Calculated properties

DFT-HSE06 predicts that Zr2HfSiO8 (I-4) has a calculated band gap of 5.77 eV.
SevenNet-l3i5+D3(BJ) (machine-learned potential) predicts that ordered Al2S2Te0.5Se0.5 (Cm, #8) has an energy of formation of -0.94 eV/atom.
DFT-HSE06 predicts that CoCuS2 (R-3m, #166) has a calculated smallest direct gap of 2.535 eV and a hole mass (harmonic mean over directions) of 0.584 m_e.
rSCAN predicts that a scandium-on-gallium substitution in SC16 GaAs (Pa-3, #205) (site fraction 1/16) (remark: doubtful: it includes the strain energy of another functional's geometry) has a substitution energy of -1.25 eV.
DFT-r2SCAN predicts that Ag substituting for Pd in Pt5Pd2Zn (Pbam) (1 in 8) has a lattice constant a of 5.513 Å, a lattice constant b of 11.04 Å, a lattice constant c of 3.943 Å, a mean distance from the doped site to its 12 nearest neighbours of 2.788 Å and a change in volume per atom of 0.445 %.
DFT-r2SCAN gives Al3PdCaSr2Ge2 (Amm2, #38) a calculated band gap of 0.00 eV.
mBEEF predicts that the ordered Cs0.5Rb0.5CdP(11-20) surface (P-3m1, #164) (4.4 Å thick film) (remark: doubtful: it includes the strain energy of another functional's geometry) has a surface energy of 0.29 J/m2.
optB88-vdW gives NiAs-type SnAu a density of states within about 0.4 eV of the Fermi level of 0.327 states/eV per atom.